Calculated properties

[r2SCAN] InSc3Se (space group P21/m): DOS at the Fermi level = 0.59 per eV per atom